Relaxed structures from a DFT study of MoO2Cl2 adsorbed on zinc-blende ZnS(110), with one H2S for each top Zn, a third of them split into SH and H

They can include metastable forms and reference structures, such as a clean host or a free molecule. Learned potentials proposed many of the starting structures, and made any amorphous part.

A slab (Cl2H12MoO2S36Zn30), relaxed in r2SCAN+rVV10 with the first 24 atoms held:
83
Lattice="11.3905 0 0 0 10.7391 0 0 0 31" pbc="T T F"
S 1.895 3.932 5.009
S 5.694 3.935 5.002
S 9.492 3.94 5
S 1.895 9.301 5.009
S 5.688 9.309 5
S 9.487 9.304 5.002
Zn 0.001 4.998 5.58
Zn 3.793 4.993 5.576
Zn 7.592 4.996 5.572
Zn 3.789 10.368 5.58
Zn 7.589 10.366 5.572
Zn 11.387 10.363 5.576
Zn 5.689 2.686 6.943
Zn 9.492 2.686 6.937
Zn 5.689 8.055 6.937
Zn 9.491 8.056 6.943
Zn 1.89 2.691 6.958
Zn 1.901 8.06 6.958
S 3.791 1.343 7.074
S 7.591 1.341 7.067
S 11.386 1.336 7.069
S -0.001 6.712 7.073
S 3.794 6.706 7.069
S 7.59 6.71 7.067
S 1.894 4.005 8.916
S 5.705 4.011 8.905
S 9.49 3.99 8.921
S 1.887 9.384 8.911
S 5.691 9.364 8.919
S 9.486 9.368 8.918
Zn 3.791 5.349 8.976
Zn 7.615 5.364 8.971
Zn 11.38 5.354 8.986
Zn 3.805 10.722 8.984
Zn 7.589 10.722 8.979
Zn 11.365 10.73 8.976
Zn 5.692 2.61 10.743
Zn 1.887 7.981 10.745
S 11.382 1.349 10.84
S 7.606 6.74 10.828
S 3.787 1.326 10.867
S 7.591 1.3 10.887
Zn 1.894 2.72 10.86
Zn 9.467 2.705 10.871
S 3.801 6.705 10.854
S 11.371 6.686 10.886
Zn 5.692 8.103 10.883
Zn 9.514 8.114 10.882
S 5.657 4.162 12.562
Zn 7.744 5.347 12.642
S 1.959 9.513 12.577
Zn 11.294 0.001 12.703
Zn 11.345 5.185 12.683
Zn 3.587 5.373 12.745
Zn 7.617 10.56 12.707
Zn 4.027 0.085 12.835
S 1.849 3.919 12.801
S 9.452 3.884 12.846
S 5.721 9.278 12.853
S 9.541 9.307 12.854
H 2.002 8.69 13.644
H 5.584 3.385 13.662
H 0.672 2.468 14.024
H 10.643 7.643 14.145
H 6.818 7.665 14.115
H 8.137 2.311 14.205
H 4.543 7.474 14.465
S 7.696 6.739 14.613
S 0.187 1.36 14.678
S 3.92 1.393 14.694
H 6.327 1.536 14.695
S 11.152 6.523 14.742
S 3.498 6.645 14.693
S 7.647 1.164 14.753
H 1.033 6.978 14.785
H 1.476 0.999 14.952
H 6.745 5.962 15.206
H 4.336 0.432 15.541
O 5.557 4.607 15.72
Cl 2.012 4.514 16.402
Mo 4.259 5.093 16.72
O 4.68 6.534 17.473
Cl 4.405 3.569 18.409

A slab (Cl2H12MoO2S36Zn30), relaxed in r2SCAN+rVV10 with the first 24 atoms held:
83
Lattice="11.3905 0 0 0 10.7391 0 0 0 31" pbc="T T F"
S 1.895 3.932 5.009
S 5.694 3.935 5.002
S 9.492 3.94 5
S 1.895 9.301 5.009
S 5.688 9.309 5
S 9.487 9.304 5.002
Zn 0.001 4.998 5.58
Zn 3.793 4.993 5.576
Zn 7.592 4.996 5.572
Zn 3.789 10.368 5.58
Zn 7.589 10.366 5.572
Zn 11.387 10.363 5.576
Zn 5.689 2.686 6.943
Zn 9.492 2.686 6.937
Zn 5.689 8.055 6.937
Zn 9.491 8.056 6.943
Zn 1.89 2.691 6.958
Zn 1.901 8.06 6.958
S 3.791 1.343 7.074
S 7.591 1.341 7.067
S 11.386 1.336 7.069
S -0.001 6.712 7.073
S 3.794 6.706 7.069
S 7.59 6.71 7.067
S 1.893 4.005 8.919
S 5.706 4.014 8.904
S 9.488 3.992 8.921
S 1.884 9.381 8.912
S 5.689 9.363 8.919
S 9.489 9.365 8.922
Zn 3.79 5.347 8.974
Zn 7.615 5.366 8.971
Zn 11.379 5.357 8.99
Zn 3.802 10.719 8.979
Zn 7.589 10.718 8.977
Zn 11.364 10.732 8.977
Zn 5.693 2.613 10.742
Zn 1.881 7.965 10.737
S 11.383 1.357 10.838
S 7.603 6.752 10.824
S 3.787 1.331 10.854
S 7.591 1.302 10.881
Zn 1.896 2.735 10.876
Zn 9.465 2.71 10.873
S 3.799 6.7 10.854
S 11.371 6.667 10.906
Zn 5.684 8.106 10.886
Zn 9.523 8.108 10.887
S 5.652 4.172 12.555
Zn 7.739 5.356 12.631
S 1.961 9.505 12.564
Zn 11.358 5.138 12.706
Zn 3.553 5.347 12.732
Zn 7.614 10.563 12.694
Zn 11.301 10.736 12.682
Zn 4.014 0.087 12.812
S 1.849 3.871 12.846
S 9.432 3.886 12.845
S 5.715 9.29 12.855
S 9.542 9.315 12.859
H 2.003 8.689 13.636
H 5.594 3.404 13.662
H 10.649 7.624 14.132
H 6.815 7.674 14.12
H 8.156 2.323 14.181
H 4.536 7.48 14.423
S 3.855 1.433 14.649
S 7.697 6.747 14.608
S 7.66 1.181 14.74
S 0.226 1.327 14.684
H 1.618 1.39 14.687
H 6.35 1.565 14.709
S 11.155 6.514 14.748
S 3.496 6.651 14.671
H 1.037 6.967 14.778
H 6.75 5.967 15.203
H 0.2 0.274 15.525
H 4.152 0.467 15.539
O 5.556 4.612 15.717
Cl 2.03 4.565 16.447
Mo 4.28 5.152 16.717
O 4.734 6.611 17.418
Cl 4.434 3.686 18.46

A slab (Cl2H12MoO2S36Zn30), relaxed in r2SCAN+rVV10 with the first 24 atoms held:
83
Lattice="11.3905 0 0 0 10.7391 0 0 0 31" pbc="T T F"
S 1.895 3.932 5.009
S 5.694 3.935 5.002
S 9.492 3.94 5
S 1.895 9.301 5.009
S 5.688 9.309 5
S 9.487 9.304 5.002
Zn 0.001 4.998 5.58
Zn 3.793 4.993 5.576
Zn 7.592 4.996 5.572
Zn 3.789 10.368 5.58
Zn 7.589 10.366 5.572
Zn 11.387 10.363 5.576
Zn 5.689 2.686 6.943
Zn 9.492 2.686 6.937
Zn 5.689 8.055 6.937
Zn 9.491 8.056 6.943
Zn 1.89 2.691 6.958
Zn 1.901 8.06 6.958
S 3.791 1.343 7.074
S 7.591 1.341 7.067
S 11.386 1.336 7.069
S -0.001 6.712 7.073
S 3.794 6.706 7.069
S 7.59 6.71 7.067
S 1.894 4.001 8.924
S 5.707 4.013 8.901
S 9.491 3.994 8.922
S 1.882 9.385 8.909
S 5.692 9.368 8.91
S 9.486 9.363 8.926
Zn 3.791 5.345 8.975
Zn 7.615 5.366 8.975
Zn 11.382 5.353 8.983
Zn 3.8 10.719 8.98
Zn 7.593 10.722 8.98
Zn 11.361 10.736 8.982
Zn 5.694 2.61 10.735
Zn 1.897 7.978 10.743
S 11.375 1.362 10.848
S 7.596 6.723 10.847
S 3.787 1.333 10.854
S 7.602 1.312 10.882
Zn 1.899 2.722 10.875
Zn 9.465 2.729 10.884
S 3.804 6.695 10.853
S 11.377 6.682 10.884
Zn 5.689 8.098 10.864
Zn 9.508 8.094 10.885
S 1.973 9.525 12.547
S 5.627 4.131 12.573
Zn 11.33 5.194 12.683
Zn 7.693 5.336 12.68
Zn 7.651 10.565 12.688
Zn 11.296 10.701 12.672
Zn 4.026 0.107 12.831
S 1.843 3.931 12.826
Zn 3.562 5.427 12.793
S 5.737 9.315 12.803
S 9.436 3.906 12.868
S 9.546 9.274 12.862
H 5.54 3.278 13.621
H 1.998 8.745 13.646
H 6.908 7.805 14.009
H 0.752 2.368 14.064
H 4.341 7.716 14.067
H 8.148 2.278 14.226
H 3.332 2.389 14.196
H 10.845 7.674 14.219
S 0.138 1.304 14.679
S 4.002 1.346 14.733
H 6.351 1.476 14.722
S 3.719 6.692 14.696
S 7.459 6.725 14.659
H 1.245 6.873 14.685
S 7.678 1.12 14.766
S 11.321 6.514 14.751
H 6.213 6.292 15
H 1.328 0.779 15.06
O 1.898 9.249 15.832
Cl 5.119 9.176 16.649
Mo 2.932 8.806 17.094
Cl 2.346 6.811 17.963
O 2.598 9.886 18.325

A slab (Cl2H12MoO2S36Zn30), relaxed in r2SCAN+rVV10 with the first 24 atoms held:
83
Lattice="11.3905 0 0 0 10.7391 0 0 0 31" pbc="T T F"
S 1.895 3.932 5.009
S 5.694 3.935 5.002
S 9.492 3.94 5
S 1.895 9.301 5.009
S 5.688 9.309 5
S 9.487 9.304 5.002
Zn 0.001 4.998 5.58
Zn 3.793 4.993 5.576
Zn 7.592 4.996 5.572
Zn 3.789 10.368 5.58
Zn 7.589 10.366 5.572
Zn 11.387 10.363 5.576
Zn 5.689 2.686 6.943
Zn 9.492 2.686 6.937
Zn 5.689 8.055 6.937
Zn 9.491 8.056 6.943
Zn 1.89 2.691 6.958
Zn 1.901 8.06 6.958
S 3.791 1.343 7.074
S 7.591 1.341 7.067
S 11.386 1.336 7.069
S -0.001 6.712 7.073
S 3.794 6.706 7.069
S 7.59 6.71 7.067
S 1.893 4 8.921
S 5.71 4.006 8.909
S 9.491 3.989 8.924
S 1.886 9.388 8.906
S 5.695 9.369 8.915
S 9.489 9.367 8.923
Zn 3.793 5.338 8.963
Zn 7.617 5.364 8.972
Zn 11.38 5.354 8.987
Zn 3.806 10.722 8.983
Zn 7.594 10.725 8.983
Zn 11.365 10.735 8.98
Zn 5.697 2.603 10.748
Zn 1.888 7.984 10.74
S 11.384 1.351 10.85
S 3.808 6.715 10.819
S 7.608 6.738 10.832
S 3.79 1.325 10.867
S 7.597 1.295 10.898
Zn 1.9 2.719 10.871
Zn 9.467 2.706 10.876
S 11.375 6.684 10.89
Zn 5.699 8.109 10.877
Zn 9.516 8.113 10.89
S 5.659 4.16 12.569
Zn 7.746 5.34 12.644
S 1.956 9.515 12.563
Zn 11.344 5.183 12.685
Zn 3.607 5.404 12.711
Zn 7.62 10.558 12.726
Zn 11.29 10.724 12.701
Zn 4.022 0.091 12.842
S 1.867 3.941 12.807
S 5.72 9.278 12.847
S 9.456 3.882 12.853
S 9.54 9.291 12.87
H 2.005 8.689 13.629
H 5.583 3.392 13.676
H 0.717 2.427 14.057
H 6.791 7.657 14.111
H 8.07 2.303 14.239
H 10.664 7.607 14.224
H 3.372 2.379 14.264
H 4.468 7.627 14.444
S 3.467 6.732 14.602
S 7.646 6.718 14.63
S 0.193 1.331 14.694
S 7.631 1.137 14.78
S 3.96 1.274 14.771
H 6.292 1.464 14.763
S 11.18 6.471 14.779
H 1.063 6.932 14.804
H 1.453 0.907 15
H 6.669 5.965 15.2
O 5.353 4.579 15.771
O 2.589 4.483 16.16
Mo 4.04 5.181 16.679
Cl 4.26 7.281 17.642
Cl 4.337 4.179 18.7

A slab (Cl2H12MoO2S36Zn30), relaxed in r2SCAN+rVV10 with the first 24 atoms held:
83
Lattice="11.3905 0 0 0 10.7391 0 0 0 31" pbc="T T F"
S 1.895 3.932 5.009
S 5.694 3.935 5.002
S 9.492 3.94 5
S 1.895 9.301 5.009
S 5.688 9.309 5
S 9.487 9.304 5.002
Zn 0.001 4.998 5.58
Zn 3.793 4.993 5.576
Zn 7.592 4.996 5.572
Zn 3.789 10.368 5.58
Zn 7.589 10.366 5.572
Zn 11.387 10.363 5.576
Zn 5.689 2.686 6.943
Zn 9.492 2.686 6.937
Zn 5.689 8.055 6.937
Zn 9.491 8.056 6.943
Zn 1.89 2.691 6.958
Zn 1.901 8.06 6.958
S 3.791 1.343 7.074
S 7.591 1.341 7.067
S 11.386 1.336 7.069
S -0.001 6.712 7.073
S 3.794 6.706 7.069
S 7.59 6.71 7.067
S 1.892 4.001 8.924
S 5.707 4.011 8.909
S 9.489 3.993 8.92
S 1.881 9.384 8.91
S 5.689 9.364 8.916
S 9.487 9.363 8.927
Zn 3.79 5.344 8.969
Zn 7.615 5.366 8.972
Zn 11.38 5.355 8.987
Zn 3.802 10.719 8.979
Zn 7.589 10.719 8.977
Zn 11.361 10.734 8.979
Zn 5.692 2.611 10.749
Zn 1.881 7.964 10.732
S 11.377 1.36 10.842
S 3.801 6.703 10.841
S 7.6 6.745 10.828
S 3.785 1.332 10.853
S 7.595 1.309 10.877
Zn 1.894 2.73 10.883
Zn 9.461 2.72 10.877
S 11.371 6.664 10.904
Zn 5.689 8.111 10.887
Zn 9.519 8.101 10.892
S 5.636 4.163 12.58
S 1.963 9.503 12.551
Zn 11.35 5.131 12.693
Zn 3.543 5.331 12.686
Zn 7.719 5.367 12.652
Zn 7.62 10.556 12.677
Zn 11.301 10.722 12.674
Zn 4.02 0.069 12.798
S 5.729 9.295 12.842
S 1.844 3.867 12.859
S 9.418 3.897 12.852
S 9.544 9.302 12.867
H 2.028 8.689 13.622
H 5.557 3.398 13.688
H 6.683 7.673 14.097
H 8.15 2.32 14.182
H 10.762 7.631 14.151
Cl 3.554 6.734 14.535
S 7.561 6.749 14.621
S 7.664 1.171 14.735
S 0.236 1.302 14.685
H 1.633 1.345 14.688
S 3.847 1.384 14.66
H 6.351 1.543 14.707
H 1.14 6.858 14.727
S 11.226 6.498 14.753
H 6.588 5.984 15.175
H 0.198 0.239 15.512
H 4.14 0.382 15.512
O 5.336 4.563 15.854
Cl 2.042 4.382 16.494
Mo 4.133 5.192 16.882
S 4.495 7.457 17.396
O 4.473 4.58 18.407
H 4.757 7.249 18.701
